Relaxed structures from a DFT study of a Si vacancy near the interface of SiO2 on 4H-SiC(1-100)

They can include metastable forms and reference structures, such as a clean host or a free molecule. Learned potentials proposed many of the starting structures, and made any amorphous part.

A periodic cell (C80H4O69Si111, charge +1, net moment 1 μB), relaxed in r2SCAN:
264
Lattice="12.3112 0 0 0 10.0772 0 -0.1149 0.7693 25.09" pbc="T T T"
Si 7.631 5.157 0.174
Si 4.536 5.266 0.163
C 7.769 7.061 0.203
C 1.496 7.169 0.238
C 4.612 7.179 0.152
H 3.04 10.013 0.172
Si 10.756 5.132 0.342
Si 1.484 5.279 0.304
C 10.749 7.023 0.374
C 6.084 4.563 1.045
Si 6.17 7.76 1.045
Si 6.105 2.679 1.128
Si 3.033 2.768 1.108
C 9.159 4.529 1.125
Si 3.062 7.747 1.122
Si 12.3 2.638 1.153
Si 9.192 2.685 1.22
C -0.006 4.524 1.171
C 3.04 4.662 1.176
Si 9.22 7.747 1.197
Si 12.288 7.747 1.181
C 3.049 9.615 1.197
C 6.175 9.642 1.157
C 9.199 9.641 1.178
C 12.24 9.626 1.192
Si 1.504 0.18 2.035
Si 4.6 0.188 2.012
C 1.534 2.072 2.024
C 4.558 2.086 1.995
Si 7.672 0.176 2.083
Si 10.729 0.173 2.092
C 7.641 2.072 2.064
C 10.749 2.069 2.073
Si 3.049 5.234 2.933
Si 6.118 5.202 2.859
Si 9.189 5.199 2.909
Si 12.285 5.188 2.941
C 3.059 7.122 2.916
C 6.156 7.101 2.851
C 12.291 7.088 2.947
C 9.214 7.094 2.953
Si 1.515 2.688 3.803
Si 4.576 2.687 3.781
Si 7.66 2.689 3.818
Si 10.747 2.69 3.831
C 1.515 4.579 3.834
C 4.591 4.579 3.788
C 7.649 4.578 3.798
C 10.732 4.578 3.822
Si 1.52 7.731 3.82
Si 4.61 7.735 3.77
Si 7.669 7.721 3.807
Si 10.754 7.72 3.837
C 1.505 9.618 3.822
C 4.601 9.621 3.801
C 7.675 9.608 3.847
C 10.741 9.608 3.855
Si 3.054 0.158 4.69
Si 6.129 0.163 4.7
Si 9.209 0.169 4.732
Si 12.285 0.171 4.72
C 3.047 2.054 4.684
C 6.118 2.057 4.679
C 9.204 2.068 4.719
C 12.287 2.069 4.711
Si 4.59 5.207 5.546
Si 1.497 5.211 5.599
Si 7.672 5.213 5.572
Si 10.739 5.215 5.599
C 1.519 7.102 5.615
C 4.603 7.1 5.566
C 7.669 7.102 5.597
C 10.75 7.105 5.619
Si 3.035 2.668 6.442
Si 6.133 2.669 6.435
C 6.112 4.559 6.441
Si 9.212 2.693 6.49
Si 12.278 2.693 6.482
C 3.06 4.561 6.458
C 9.201 4.586 6.493
C 12.275 4.585 6.507
Si -0.025 7.733 6.507
Si 3.072 7.713 6.479
Si 6.129 7.721 6.47
Si 9.21 7.736 6.495
C -0.026 9.62 6.502
C 3.05 9.602 6.485
C 6.135 9.607 6.487
C 9.215 9.622 6.508
C 4.589 2.04 7.294
C 1.503 2.067 7.358
C 7.662 2.07 7.355
C 10.751 2.083 7.401
Si 1.51 10.247 7.376
Si 4.592 10.203 7.364
Si 7.675 10.252 7.373
Si 10.754 10.259 7.399
Si 3.04 5.177 8.21
Si 6.148 5.204 8.169
Si 9.201 5.233 8.268
Si 12.271 5.227 8.287
C -0.026 7.116 8.302
C 3.088 7.061 8.287
C 6.133 7.074 8.261
C 9.209 7.122 8.282
Si 4.583 2.661 9.011
Si 1.49 2.688 9.127
Si 7.661 2.704 9.122
C 7.611 4.59 9.115
Si 10.752 2.714 9.19
C 1.533 4.576 9.16
C 10.728 4.609 9.222
Si 4.628 7.636 9.215
Si 1.527 7.734 9.171
Si 7.678 7.749 9.174
Si 10.737 7.753 9.2
C 1.519 9.628 9.16
C 4.6 9.56 9.153
C 7.671 9.64 9.151
C 10.759 9.642 9.183
C 3.073 2.079 9.909
C 6.082 2.118 9.951
C 9.189 2.093 10.029
Si 3.076 10.221 10.022
Si 6.118 10.263 10.007
C -0.007 2.102 10.107
Si -0.017 10.274 10.093
Si 9.218 10.284 10.056
Si 1.59 5.273 10.926
Si 7.577 5.279 10.86
C 1.544 7.152 10.946
Si 10.727 5.28 11.031
C 7.684 7.162 10.955
C 10.723 7.172 11.011
C 4.686 6.934 11.061
C 4.691 5.393 11.428
Si 3.11 2.78 11.605
Si 6.018 2.759 11.71
C 3.263 4.708 11.718
Si 9.2 2.722 11.803
C 9.079 4.597 11.771
C 6.047 4.67 11.848
Si 3.127 7.702 11.823
Si -0.012 7.783 11.83
C 3.098 9.58 11.8
C 6.133 9.685 11.771
C 9.221 9.726 11.845
Si 0.006 2.783 11.921
C 0.01 4.673 11.914
Si 6.183 7.8 11.879
Si 9.186 7.845 11.897
C -0.004 9.652 11.894
C 1.657 2.114 12.622
C 4.526 2.11 12.607
C 7.569 2.18 12.609
C 10.742 2.127 12.712
Si 1.592 10.262 12.688
Si 4.601 10.3 12.671
Si 7.641 10.369 12.675
Si 10.768 10.326 12.799
O 8.639 4.995 13.135
O 3.249 6.991 13.303
O -0.036 7.114 13.324
Si 3.05 5.38 13.481
O 6.41 7.519 13.5
O 8.994 7.602 13.528
Si 7.099 4.512 13.551
Si 0.119 5.513 13.619
H 10.682 2.515 13.739
O 2.14 2.558 13.941
O 7.261 2.889 13.867
Si 3.781 2.799 14.148
H 4.634 9.843 14.074
O 1.603 5.23 14.177
O 1.742 9.784 14.226
O 7.617 9.765 14.192
O 4.046 4.424 14.347
Si 7.68 8.134 14.367
O 10.818 9.861 14.364
O 11.402 5.085 14.782
O 6.66 5.165 14.92
O 4.211 2.096 15.508
Si 1.765 9.049 15.672
O 2.795 7.792 15.753
O 0.242 8.551 15.936
Si 11.193 9.44 15.894
O 7.665 7.849 15.952
Si 11.32 4.702 16.359
Si 6.096 5.205 16.435
O 11.006 3.117 16.457
O 5.064 6.455 16.469
O 9.967 8.701 16.605
O 11.532 0.644 16.791
O 2.271 10.144 16.766
Si 4.186 2.872 16.938
Si 3.981 7.575 16.852
O 5.473 3.82 16.986
O 10.09 5.477 17.043
O 2.938 3.895 17.061
O 0.431 4.965 17.128
O 4.615 9.074 17.12
O 7.389 5.325 17.345
Si 8.526 8.379 17.265
Si 11.694 2.06 17.474
O 0.93 2.461 17.712
Si 1.524 3.966 17.825
Si 3.571 10.19 17.751
O 4.148 1.616 17.964
Si 8.806 5.562 18.031
O 7.782 9.663 17.969
O 3.239 7.139 18.229
O 8.714 7.173 18.366
O 11.027 2.148 18.933
O 8.932 4.384 19.157
O 3.165 9.624 19.215
O 1.817 4.371 19.358
Si 8.026 10.227 19.507
Si 3.328 8.043 19.576
O 9.599 9.806 19.623
O 7.903 1.808 19.782
O 4.818 7.806 20.148
Si 8.58 3.264 20.317
O 11.697 8.166 20.346
Si 11.29 2.168 20.534
O 2.089 7.617 20.494
O 7.021 9.337 20.478
Si 10.68 9.386 20.744
Si 1.214 4.35 20.857
O 0.219 3.085 20.997
O 11.547 0.65 21.051
O 9.919 2.803 21.111
O 0.388 5.74 21.058
Si 0.608 7.346 21.072
Si 6.119 8.083 21.062
O 6.945 6.69 21.225
O 7.789 4.191 21.426
O 2.448 4.149 21.926
O 9.683 8.988 21.948
Si 7.805 5.657 22.148
O 9.247 6.431 22.349
O 5.505 8.336 22.534
O 0.605 7.889 22.584
Si 9.383 7.896 23.065
O 2.938 8.945 23.113
Si 2.748 4.497 23.474
Si 1.407 8.78 23.642
Si 4.476 8.917 23.608
O 4.098 5.407 23.747
O 7.312 5.471 23.701
O 0.78 10.297 23.689
O 4.958 10.486 23.743
O 7.649 0.886 23.855
O 10.498 0.857 23.888
O 1.46 5.407 23.898
O 8.007 8.244 23.908
H 10.697 5.481 24.023
O 10.657 8.124 24.051
Si 6.173 1.105 24.546
Si 11.987 1.026 24.559
Si 9.073 1.192 24.593
O 2.862 3.249 24.554
O 5.965 2.715 24.741
O -0.092 2.645 24.765
O 9.084 2.815 24.811

A periodic cell (C80H4O69Si111, charge -1, net moment 3 μB), relaxed in r2SCAN:
264
Lattice="12.3112 0 0 0 10.0772 0 -0.1149 0.7693 25.09" pbc="T T T"
Si 7.622 5.171 0.188
Si 4.528 5.286 0.178
C 7.76 7.077 0.2
C 1.487 7.19 0.234
C 4.605 7.2 0.15
H 3.035 10.041 0.174
Si 1.476 5.299 0.316
Si 10.742 5.15 0.358
C 10.74 7.042 0.373
Si 6.094 2.7 1.145
Si 3.026 2.791 1.13
C 9.146 4.549 1.136
C 6.073 4.585 1.054
Si 3.054 7.772 1.129
Si 6.161 7.781 1.056
Si 9.179 2.704 1.234
Si 12.292 2.658 1.163
C 12.296 4.544 1.174
C 3.033 4.685 1.186
Si 9.21 7.766 1.2
Si 12.277 7.768 1.185
C 3.041 9.64 1.197
C 12.231 9.646 1.194
C 6.165 9.664 1.162
C 9.188 9.662 1.182
Si 1.496 0.204 2.045
Si 4.59 0.213 2.029
C 1.526 2.096 2.033
C 4.549 2.112 2.01
Si 7.66 0.198 2.099
Si 10.719 0.194 2.101
C 7.628 2.095 2.076
C 10.739 2.089 2.074
Si 6.105 5.227 2.885
Si 9.169 5.221 2.929
C 3.049 7.149 2.916
C 6.144 7.127 2.852
C 9.199 7.118 2.948
C 12.278 7.111 2.941
Si 12.274 5.21 2.952
Si 3.041 5.261 2.954
Si 1.509 2.717 3.823
Si 4.568 2.722 3.81
Si 7.643 2.716 3.844
Si 10.733 2.712 3.841
C 1.503 4.606 3.837
C 4.581 4.613 3.813
C 7.631 4.604 3.818
C 10.718 4.6 3.818
Si 7.656 7.745 3.82
Si 10.738 7.741 3.842
Si 1.505 7.758 3.823
Si 4.598 7.764 3.787
C 1.495 9.646 3.82
C 4.591 9.653 3.806
C 7.66 9.634 3.852
C 10.728 9.63 3.855
Si 3.043 0.199 4.703
Si 6.117 0.2 4.722
Si 9.195 0.19 4.745
Si 12.273 0.194 4.725
C 3.041 2.093 4.705
C 6.104 2.095 4.707
C 9.193 2.088 4.723
C 12.275 2.091 4.709
Si 1.49 5.237 5.614
Si 4.579 5.24 5.601
Si 7.638 5.235 5.618
Si 10.716 5.232 5.605
C 1.497 7.133 5.597
C 4.589 7.137 5.571
C 7.655 7.127 5.593
C 10.731 7.124 5.609
Si 3.038 2.719 6.486
Si 6.116 2.72 6.489
Si 9.195 2.714 6.507
Si 12.265 2.716 6.488
C 3.034 4.606 6.484
C 6.094 4.607 6.514
C 9.187 4.603 6.495
C 12.251 4.605 6.49
Si 9.193 7.748 6.504
Si 3.043 7.761 6.473
Si 6.123 7.756 6.485
Si 12.265 7.751 6.502
C 6.119 9.646 6.489
C 9.2 9.637 6.51
C 12.271 9.639 6.494
C 3.042 9.651 6.477
C 1.488 2.091 7.355
C 4.581 2.115 7.365
C 7.655 2.087 7.367
C 10.742 2.093 7.396
Si 1.497 10.275 7.374
Si 4.583 10.281 7.377
Si 7.659 10.271 7.392
Si 10.74 10.271 7.403
C 3.031 7.132 8.239
C 6.135 7.13 8.246
Si 3.014 5.246 8.265
Si 6.099 5.246 8.316
Si 9.175 5.226 8.3
Si 12.234 5.231 8.279
C 9.194 7.119 8.273
C 12.254 7.125 8.28
Si 1.481 2.708 9.128
Si 4.601 2.749 9.147
C 1.463 4.597 9.127
C 7.638 4.591 9.149
Si 4.594 7.72 9.122
Si 1.495 7.758 9.141
C 1.492 9.644 9.146
C 4.585 9.608 9.128
Si 7.647 2.71 9.152
Si 10.74 2.714 9.193
C 10.712 4.603 9.211
Si 7.664 7.742 9.177
Si 10.713 7.747 9.191
C 7.669 9.628 9.155
C 10.749 9.636 9.176
C 4.527 4.689 9.275
C 3.048 2.056 9.908
C 6.114 2.07 10.005
C 9.195 2.064 10.022
Si 3.057 10.24 10.001
Si 6.117 10.261 10.018
C -0.016 2.102 10.104
Si -0.031 10.277 10.081
Si 9.205 10.261 10.055
C 4.211 5.388 10.64
C 4.563 6.914 10.842
Si 1.472 5.255 10.886
C 1.491 7.14 10.913
C 7.67 7.115 10.943
Si 7.56 5.169 10.983
Si 10.698 5.243 11.023
C 10.703 7.14 10.994
Si 3.106 2.762 11.579
C 3.159 4.703 11.571
Si 3.097 7.703 11.725
Si 9.226 2.652 11.8
Si 6.138 2.83 11.782
C 9.145 4.522 11.826
Si 6.132 7.669 11.832
Si -0.041 7.769 11.804
C 3.084 9.574 11.768
C 6.104 9.591 11.761
C 9.223 9.666 11.844
Si 0.004 2.762 11.923
C -0.038 4.65 11.909
Si 9.158 7.792 11.865
C -0.012 9.634 11.876
C 1.664 2.104 12.621
C 4.546 2.113 12.585
Si 4.601 10.292 12.639
C 7.653 2.057 12.677
C 10.767 2.074 12.712
Si 1.59 10.25 12.659
Si 7.632 10.271 12.665
Si 10.764 10.286 12.782
O 3.326 6.99 13.202
O 8.909 4.773 13.268
Si 3.099 5.382 13.336
O -0.052 7.105 13.308
O 6.356 7.4 13.479
O 8.958 7.494 13.496
Si 0.136 5.503 13.581
H 10.667 2.468 13.733
Si 7.335 4.294 13.672
O 2.15 2.545 13.947
O 7.529 2.657 14.02
H 4.604 9.837 14.048
Si 3.799 2.802 14.1
O 1.654 5.241 14.055
O 4.072 4.435 14.243
O 7.585 9.639 14.178
O 1.727 9.745 14.198
Si 7.639 8.012 14.328
O 10.832 9.82 14.357
O 11.488 5.083 14.812
O 6.931 4.987 15.083
O 4.225 2.127 15.484
Si 1.777 9.003 15.626
O 2.808 7.743 15.714
O 7.679 7.761 15.94
O 0.259 8.513 15.939
Si 11.21 9.405 15.874
O 11.031 3.076 16.447
Si 11.319 4.668 16.356
O 5.094 6.396 16.385
Si 6.15 5.154 16.474
O 9.98 8.672 16.588
O 2.293 10.099 16.721
O 11.545 0.598 16.805
Si 4.014 7.516 16.787
Si 4.185 2.856 16.921
O 5.47 3.796 17.038
O 10.034 5.4 17.004
O 2.931 3.874 17.072
O 4.639 9.021 17.069
O 0.4 4.931 17.194
Si 8.54 8.335 17.228
Si 11.708 2.022 17.468
O 7.298 5.357 17.565
O 0.942 2.421 17.73
Si 3.595 10.143 17.691
Si 1.522 3.933 17.841
O 4.154 1.573 17.923
O 7.796 9.62 17.951
Si 8.803 5.543 18.055
O 3.294 7.081 18.185
O 8.784 7.163 18.363
O 11.038 2.131 18.932
O 8.989 4.363 19.181
O 3.191 9.575 19.16
O 1.83 4.334 19.377
Si 3.351 7.997 19.524
Si 8.035 10.2 19.482
O 9.61 9.798 19.614
O 7.911 1.787 19.769
O 4.827 7.771 20.135
Si 8.593 3.242 20.32
O 11.706 8.149 20.331
O 2.099 7.583 20.439
Si 11.296 2.146 20.531
O 7.027 9.315 20.461
Si 10.689 9.367 20.732
Si 1.216 4.335 20.87
O 0.213 3.075 21.01
O 11.566 10.704 21.04
O 9.92 2.758 21.122
O 0.397 5.731 21.062
Si 0.626 7.339 21.054
Si 6.117 8.07 21.058
O 6.94 6.677 21.239
O 7.802 4.178 21.43
O 2.443 4.144 21.947
O 9.69 8.974 21.934
Si 7.809 5.646 22.158
O 9.248 6.428 22.345
O 5.489 8.352 22.518
O 0.633 7.906 22.556
Si 9.381 7.896 23.064
O 2.935 8.975 23.111
Si 2.742 4.512 23.495
Si 1.403 8.798 23.642
Si 4.474 8.934 23.61
O 7.316 5.471 23.709
O 0.76 10.31 23.683
O 4.964 10.501 23.737
O 4.092 5.425 23.755
O 7.641 0.907 23.861
O 10.487 0.877 23.891
O 1.455 5.427 23.905
O 8.003 8.247 23.895
H 10.678 5.5 24.038
O 10.657 8.129 24.043
Si 11.977 1.043 24.568
Si 6.166 1.125 24.561
Si 9.064 1.214 24.607
O 2.857 3.266 24.57
O -0.098 2.663 24.768
O 5.954 2.735 24.751
O 9.072 2.836 24.819

A periodic cell (C80H4O69Si111), relaxed in r2SCAN:
264
Lattice="12.3112 0 0 0 10.0772 0 -0.1149 0.7693 25.09" pbc="T T T"
C 4.608 7.208 0.145
Si 7.625 5.178 0.182
Si 4.53 5.294 0.17
C 7.762 7.085 0.195
C 1.49 7.2 0.23
H 3.038 10.052 0.172
Si 1.48 5.309 0.311
Si 10.748 5.159 0.352
C 10.743 7.052 0.367
Si 6.164 7.79 1.047
Si 6.097 2.71 1.14
Si 3.03 2.801 1.128
C 6.076 4.594 1.051
C 9.151 4.559 1.133
Si 3.057 7.782 1.121
Si 9.184 2.715 1.231
Si 12.297 2.668 1.162
C 12.301 4.554 1.174
C 3.036 4.695 1.184
Si 9.213 7.776 1.192
Si 12.282 7.778 1.178
C 3.045 9.651 1.195
C 6.169 9.673 1.159
C 9.193 9.672 1.179
C 12.236 9.657 1.193
Si 1.501 0.215 2.042
Si 4.595 0.224 2.022
C 1.531 2.107 2.037
C 4.554 2.123 2.011
Si 7.665 0.209 2.091
Si 10.723 0.204 2.097
C 7.632 2.106 2.075
C 10.743 2.099 2.076
C 6.148 7.138 2.849
Si 6.109 5.239 2.875
Si 9.175 5.232 2.92
Si 12.28 5.221 2.946
Si 3.045 5.273 2.946
C 9.204 7.129 2.945
C 12.283 7.123 2.938
C 3.053 7.161 2.912
Si 1.516 2.729 3.823
Si 4.573 2.734 3.806
Si 7.648 2.727 3.838
Si 10.739 2.723 3.839
C 1.508 4.618 3.838
C 4.585 4.625 3.807
C 7.637 4.616 3.812
C 10.723 4.611 3.816
Si 1.511 7.77 3.817
Si 4.602 7.776 3.778
Si 7.661 7.757 3.81
Si 10.744 7.752 3.834
C 7.666 9.646 3.849
C 1.502 9.659 3.822
C 4.597 9.665 3.805
C 10.734 9.642 3.855
Si 3.051 0.212 4.701
Si 6.123 0.213 4.715
Si 9.2 0.202 4.739
Si 12.28 0.205 4.722
C 3.05 2.107 4.713
C 6.11 2.108 4.709
C 9.196 2.1 4.727
C 12.282 2.103 4.713
Si 7.644 5.25 5.6
Si 10.726 5.245 5.595
Si 1.496 5.25 5.61
Si 4.581 5.254 5.585
C 1.505 7.146 5.598
C 7.66 7.142 5.588
C 10.737 7.136 5.608
C 4.593 7.151 5.567
Si 3.049 2.733 6.491
Si 6.122 2.734 6.484
Si 9.201 2.724 6.505
Si 12.274 2.727 6.486
C 3.043 4.621 6.485
C 6.098 4.621 6.495
C 9.194 4.615 6.486
C 12.257 4.617 6.493
Si 3.051 7.777 6.468
Si 6.127 7.773 6.47
Si 9.198 7.764 6.493
Si 12.273 7.763 6.497
C 3.052 9.667 6.482
C 6.126 9.662 6.488
C 9.206 9.651 6.511
C 12.279 9.651 6.497
C 1.498 2.104 7.361
C 4.599 2.132 7.386
C 7.656 2.099 7.38
C 10.749 2.103 7.398
Si 1.506 10.288 7.373
Si 4.593 10.298 7.377
Si 7.664 10.284 7.387
Si 10.748 10.281 7.398
C 6.138 7.148 8.236
C 3.041 7.154 8.243
Si 9.191 5.246 8.268
Si 12.242 5.242 8.277
Si 3.019 5.265 8.257
Si 6.091 5.265 8.273
C 9.196 7.139 8.271
C 12.263 7.135 8.281
Si 1.493 2.719 9.13
C 1.473 4.609 9.129
C 7.64 4.604 9.095
Si 4.605 7.743 9.121
Si 1.503 7.771 9.141
C 4.606 9.643 9.14
Si 7.662 2.723 9.156
Si 10.754 2.72 9.188
Si 4.611 2.779 9.162
C 10.707 4.611 9.211
Si 7.657 7.762 9.158
Si 10.723 7.755 9.184
C 10.758 9.643 9.176
C 1.504 9.656 9.152
C 7.667 9.656 9.166
C 4.535 4.713 9.263
C 3.061 2.072 9.921
C 9.208 2.072 10.025
Si 3.066 10.257 10.006
C -0.005 2.11 10.106
C 6.134 2.163 10.098
Si -0.02 10.284 10.081
Si 6.126 10.301 10.05
Si 9.219 10.265 10.053
C 4.305 5.376 10.662
Si 7.617 5.213 10.84
C 4.581 6.931 10.843
Si 1.489 5.262 10.883
C 1.503 7.146 10.916
C 7.662 7.105 10.935
Si 10.697 5.242 11.024
C 10.708 7.134 10.989
Si 3.115 2.774 11.592
C 3.196 4.711 11.575
Si 3.106 7.706 11.729
Si 9.244 2.631 11.801
C 9.077 4.507 11.806
Si 6.123 7.684 11.829
Si -0.033 7.768 11.806
C 3.097 9.582 11.775
C 6.116 9.598 11.777
C 9.24 9.643 11.835
Si 0.016 2.762 11.922
Si 6.178 2.799 11.946
C -0.036 4.65 11.905
Si 9.176 7.775 11.869
C -0.004 9.634 11.876
C 1.673 2.106 12.63
C 4.55 2.125 12.624
C 7.721 1.983 12.72
C 10.78 2.072 12.715
Si 1.595 10.246 12.668
Si 7.663 10.217 12.675
Si 4.606 10.289 12.659
Si 10.777 10.276 12.788
O 8.655 4.831 13.186
O 3.339 6.995 13.206
Si 3.102 5.39 13.343
O -0.058 7.103 13.307
O 6.371 7.359 13.455
O 8.976 7.468 13.49
Si 0.131 5.502 13.58
H 10.682 2.454 13.74
Si 7.265 4.075 13.715
O 2.136 2.531 13.969
O 1.651 5.242 14.042
O 7.683 2.517 14.107
Si 3.772 2.801 14.143
H 4.607 9.845 14.069
O 7.596 9.591 14.181
O 1.732 9.733 14.2
O 4.05 4.431 14.259
Si 7.649 7.965 14.327
O 10.829 9.814 14.359
O 11.467 5.06 14.788
O 6.739 4.899 14.979
O 4.235 2.123 15.507
Si 1.77 8.989 15.634
O 2.798 7.725 15.717
O 7.674 7.711 15.93
O 0.249 8.503 15.933
Si 11.197 9.39 15.882
Si 11.335 4.65 16.346
O 11.036 3.06 16.43
O 5.082 6.375 16.391
Si 6.11 5.114 16.453
O 9.964 8.642 16.572
O 2.288 10.085 16.724
O 11.523 0.581 16.814
Si 3.998 7.493 16.799
Si 4.179 2.829 16.961
O 10.074 5.397 17.013
O 2.929 3.847 17.087
O 5.46 3.776 17.088
O 4.627 8.996 17.078
O 0.423 4.915 17.158
Si 8.525 8.306 17.224
O 7.365 5.295 17.407
Si 11.697 2.009 17.469
O 0.933 2.404 17.73
Si 3.583 10.114 17.709
Si 1.515 3.914 17.848
O 4.148 1.54 17.946
O 7.785 9.595 17.937
Si 8.813 5.512 18.029
O 3.278 7.052 18.191
O 8.748 7.126 18.352
O 11.023 2.136 18.926
O 8.953 4.34 19.16
O 3.168 9.541 19.169
O 1.805 4.329 19.38
Si 3.337 7.964 19.535
Si 8.026 10.18 19.471
O 9.601 9.774 19.595
O 7.902 1.768 19.759
O 4.819 7.745 20.132
Si 8.576 3.225 20.315
O 11.697 8.133 20.33
O 2.089 7.548 20.449
O 7.016 9.298 20.445
Si 11.284 2.138 20.528
Si 10.679 9.355 20.722
Si 1.2 4.327 20.879
O 0.201 3.062 21.014
O 11.554 10.693 21.023
O 9.906 2.749 21.115
O 0.374 5.718 21.077
Si 0.612 7.324 21.063
Si 6.11 8.056 21.052
O 6.935 6.666 21.236
O 7.797 4.171 21.425
O 2.434 4.139 21.948
O 9.678 8.974 21.926
Si 7.808 5.639 22.155
O 9.244 6.427 22.344
O 5.486 8.352 22.51
O 0.626 7.91 22.557
Si 9.375 7.897 23.058
O 2.935 8.981 23.105
Si 2.741 4.515 23.492
Si 1.404 8.805 23.635
Si 4.475 8.941 23.601
O 7.317 5.468 23.708
O 0.764 10.318 23.681
O 4.969 10.506 23.732
O 4.092 5.429 23.751
O 7.646 0.916 23.858
O 10.493 0.887 23.888
O 1.457 5.432 23.903
O 7.998 8.253 23.891
H 10.686 5.505 24.034
O 10.652 8.136 24.037
Si 6.17 1.133 24.554
Si 11.982 1.054 24.564
Si 9.069 1.224 24.601
O 2.859 3.272 24.572
O -0.092 2.673 24.77
O 5.956 2.743 24.75
O 9.077 2.846 24.818
